We ran r2SCAN on tetragonal Ba2FeSnO6 (space group P4/mmm, #123) and found that its crystal density is 6.86 g/cm3, its decomposition energy (negative if stable) is 52 meV/atom, its atomization energy per atom is 5.22 eV per atom and its electronic DOS g(EF) is 0.03 per eV per atom. We ran r2SCAN on orthorhombic VCoB2 (space group Pnma, #62) and found that its crystal density is 6.43 g/cm3, its decomposition energy (negative if stable) is 107 meV/atom, its atomization energy per atom is 5.94 eV per atom and its electronic DOS g(EF) is 0.59 per eV per atom. We ran r2SCAN+rVV10 on IrTaTe4 (space group C2/m) and found that its crystal density is 9.07 g/cm3, its decomposition energy (negative if stable) is -33 meV/atom, its atomization energy per atom is 4.74 eV per atom and its electronic DOS g(EF) is 0.13 per eV per atom. We ran PBE on trigonal U7Pb2B10 (space group P-3m1, #164) and found that its crystal density is 13.75 g/cm3, its decomposition energy (negative if stable) is 53 meV/atom, its atomization energy per atom is 6.32 eV per atom and its electronic DOS g(EF) is 1.05 per eV per atom. When cubic LiNi2Ga (space group Fm-3m, #225) is calculated with r2SCAN, the crystal density is 7.23 g/cm3, the atomization energy per atom is 3.74 eV per atom and the electronic DOS g(EF) is 0.344 per eV per atom. We ran r2SCAN+rVV10 on LiPbF3 (space group P4mm) and found that its crystal density is 7.64 g/cm3, its decomposition energy (negative if stable) is 7 meV/atom and its atomization energy per atom is 4.30 eV per atom. When trigonal Tl4Ca3Mn2S7 (space group P3m1, #156) is calculated with r2SCAN, the crystal density is 5.05 g/cm3, the decomposition energy (negative if stable) is 24 meV/atom and the atomization energy per atom is 3.95 eV per atom. We ran r2SCAN+U on Fe3CrO6 (space group Cmc21) and found that its crystal density is 4.97 g/cm3.